DFT results

According to optB88-vdW//rev-vdW-DF2, Ni(CH3NC(CH3)NCH2)* → Ni* + CH3NC(CH3)NCH2* on the Al-terminated NiAl(100) surface (remark: this method puts whole depositions too far uphill) has a reaction energy (each species adsorbed separately) of -0.33 eV.
According to r2SCAN+rVV10, the etch step F2(g) → F (on a further Si) + F (on the site's neighbour Si), with the surface's P-Si and Si-Si parted (the first reaction of F2 near the Si-Si back bond of (*Si)2(*SiF)SiF; doped with P; P in place of a subsurface Si, two bonds from the site) on Si(100)-(2×1), with one F on each dimer atom (1.18 nm² cell) (remark: not checked against measurements; a state is metallic, and so sensitive to the k-mesh; for very heavy doping, and the dopant's effect is uncertain by about 0.1 eV) has a reaction energy (from the separated reactants to the product) of -7.35 eV.
At the HSE06-D3(BJ)//r2SCAN+rVV10 level, the reaction NH2* + H2O2 → OOH* + NH3 (surface group's replacement) on amorphous Si3N4 with 4.3 NH2 and 4.3 NH per nm² (periodic cell with a 1.16 nm² cross section) (remark: not checked against measurements; its edge-sharing tetrahedra may be unusually reactive; one patch of a glass that a learned potential made) shows a reaction energy (from the separated reactants to the separated products) of -0.38 eV, a reaction energy (from the separated reactants to the adsorbed products, before desorption) of -0.68 eV and a desorption energy of the gaseous product of 0.30 eV.
At the r2SCAN on r2SCAN+rVV10 geometries level, the reaction Zr-O + CH3OH → Zr-OCH3 + H-O of one molecule with one Zr-O bond in ZrO2 (amorphous) (for cleavage of one 2.01 Å bond selected for a low transition-state energy, where the attacked Zr has 7 O neighbors and the departing O has 2 Zr neighbors, with an Zr–O–Zr angle of 150°) (remark: the same calculation in r2SCAN+rVV10 missed its lab check on reaction energies; a learned potential made the glass; other bonds change too; the search is unsure in glasses with a metal; the molecule falls apart with no barrier; includes a lasting rearrangement of the glass) shows a reaction energy (from the free gas and the empty glass, negative if favourable) of 0.34 eV.
At the RPBE//rev-vdW-DF2 level, the reaction HI* → H* + I* on Ru(0001) precovered with 1.9 (MeCp) per nm² (simulation cell of 1.59 nm² in the surface plane) (remark: not checked against measurements) shows a reaction energy (each species adsorbed separately) of -2.24 eV.
According to RPBE//r2SCAN+rVV10, the ligand transfer F* + SiI(CH3)3 → I* + SiF(CH3)3, which hands I to a top Li atom (originally bonded to 5 F) on LiF (100) (lateral cell area of 1.18 nm²) (remark: not checked against measurements; the product has a lower form) has a reaction energy (from the separated reactants to the separated products) of 0.96 eV and a desorption energy of the gaseous product of 0.02 eV.
According to optB88-vdW//rev-vdW-DF2, the surface dissociation step AlHCl* + * → AlCl* + H* on Al/Ru-terminated RuAl(110) (remark: this method puts whole depositions too far uphill) has a reaction energy (each species adsorbed separately) of 0.08 eV.
At the PBE0-D3(BJ) on r2SCAN+rVV10 geometries level, the reaction B-N + HBr → B-Br + H-N of one molecule with one B-N bond in non-crystalline SiBCN with 8 atom % H (represented by Si28B24N54C8H10) (one site selected for a low-lying product, d(B–N) = 1.47 Å, ∠B–N–B = 96° and 118° involving this bond, attacked B with 3 N neighbors, leaving N with 3 B) (remark: the same calculation in r2SCAN+rVV10 missed its lab check on reaction energies; the glass is a bond-switching model; this glass's gap and easiest reactions may be those of defects; the attacked bond doesn't fully break) shows a reaction energy (from the free gas and the empty glass, negative if favourable) of -2.14 eV.